GeAsSe (space group Pnna), interstitial Ta by DD-RSH-CAM (remark: this charge state isn't settled) => distance from the Ta atom to its nearest neighbour, Se (charge -3) 2.32 Å
Ta_W in free-standing monolayer 2H-WSe2 under 2% biaxial tensile strain by HSE06 (remark: such sites, shapes and spins missed their lab check) => distance from the Ta atom to its nearest neighbour, Se (charge +1) 2.57 Å, Bader charge of the Ta atom (charge +1) 1.70 e, net spin moment (charge 0) 1 μB, distance from the Ta atom to its nearest neighbour, Se (charge 0) 2.55 Å, Bader charge of the Ta atom (charge 0) 1.69 e, net spin moment (charge -1) 0.0 μB
As2Se3 (space group C2/m), interstitial Ta by r2SCAN+rVV10 => distance from the Ta atom to its nearest neighbour, Se (charge -1) 2.38 Å
hexagonal CdSe, Ta_Cd center by DD-RSH-CAM => distance from the Ta atom to its nearest neighbour, Se (charge +3) 2.42 Å, displacement of the Ta atom from the lattice site (charge +3) 0.02 Å, distance from the Ta atom to its nearest neighbour, Se (charge +2) 2.48 Å, displacement of the Ta atom from the lattice site (charge +2) 0.02 Å
Pt-substitutional Ta in freestanding ML 1T-PtSe2 by HSE06 (remark: such sites, shapes and spins missed their lab check) => distance from the Ta atom to its nearest neighbour, Se (charge -1) 2.45 Å, Bader charge of the Ta atom (charge -1) 1.82 e